{"formula": "In2CrAlO6", "sg": "R3", "case": "Si substituting for Al, 1 in 4", "xc": "vdW-DF2", "remark": "doubtful: it includes the strain energy of another functional's geometry", "substitution energy [eV]": 3.27}
{"formula": "monoclinic La₃Ag₄Sn₂Ge₂ (110)", "sg": "C2/m", "case": "12.9 Å thick film", "xc": "r²SCAN+SOC", "calculated band gap [eV]": 0.00}